Simulation summary

amorphous InGaZnO4, Zn atom (neighbours O at 1.98, 2.00 and 2.01 Å; H at 1.65 Å; nearest metal Zn at 2.66 Å; 1.65 Å from the defect) at an O vacancy holding one H (charge +1; as H on metal; the missing O was bonded to 1 Ga and 3 Zn; nearest metals Zn at 1.8 Å, Zn at 1.9 Å, Zn at 2.6 Å, Ga at 3.0 Å and In at 3.4 Å) by LAK ΔSCF on r2SCAN geometries (remark: not checked against measurements; a learned potential made the glass; without the cell's charged background, about 0.2 eV higher per unit of positive charge) → core-level Zn 2p binding-energy shift (relative to its element's mean in the defect-free film) 0.41 eV